- hafnium ad-atom on a free-standing single sheet of hexagonal BN: HSE06 (remark: not checked against measurements) binding energy of the free neutral atom to the sheet (positive if bound) 0.32 eV
- isolated S adatom on an unsupported 1T-ZrS₂ monolayer: HSE06 (remark: not checked against measurements) binding energy of the free neutral atom to the sheet (positive if bound) 2.14 eV
- Mo adatom on free-standing monolayer 2H-MoS₂: rev-vdW-DF2 (remark: the same atoms are lower as another defect; not checked against measurements) binding energy of the free neutral atom to the sheet (positive if bound) 1.73 eV
- Si adatom on free-standing monolayer 2H-WSe₂: r2SCAN+rVV10 (remark: not checked against measurements) binding energy of the free neutral atom to the sheet (positive if bound) 1.20 eV
- Li adatom on free-standing monolayer 2H-MoTe₂: r2SCAN+rVV10 (remark: not checked against measurements) binding energy of the free neutral atom to the sheet (positive if bound) 1.57 eV
- an adatom of Si on free-standing monolayer 2H-WS2: r2SCAN+rVV10 (remark: not checked against measurements) binding energy of the free neutral atom to the sheet (positive if bound) 1.32 eV
- isolated Au adatom on an unsupported 1T-PtSe₂ monolayer: HSE06 (remark: not checked against measurements) binding energy of the free neutral atom to the sheet (positive if bound) 0.92 eV
- O adatom on free-standing monolayer 2H-MoSe₂: rev-vdW-DF2 (remark: the same atoms are lower as another defect; not checked against measurements) binding energy of the free neutral atom to the sheet (positive if bound) 2.84 eV
- an adatom of Sn on free-standing monolayer 1T-SnS2: r2SCAN+rVV10 (remark: depends on the cell's size; not checked against measurements) binding energy of the free neutral atom to the sheet (positive if bound) 2.58 eV
- Mo adatom, S side, on free-standing monolayer Janus 2H-MoSSe: HSE06 (remark: the same atoms are lower as another defect; not checked against measurements) binding energy of the free neutral atom to the sheet (positive if bound) 0.91 eV
- interstitial N inside the layer in free-standing monolayer ZrNCl (β): HSE06 (remark: not checked against measurements) binding energy of the free neutral atom to the sheet (positive if bound) 1.08 eV
- isolated Ga adatom on an unsupported GaS monolayer: HSE06 (remark: not checked against measurements) binding energy of the free neutral atom to the sheet (positive if bound) 0.55 eV
- single Al atom adsorbed on free-standing pentagonal PdSe₂ monolayer: r2SCAN+rVV10 (remark: depends on the cell's size; not checked against measurements) binding energy of the free neutral atom to the sheet (positive if bound) 3.81 eV
- isolated phosphorus adatom on an unsupported phosphorene monolayer: r2SCAN+rVV10 (remark: not checked against measurements) binding energy of the free neutral atom to the sheet (positive if bound) 1.95 eV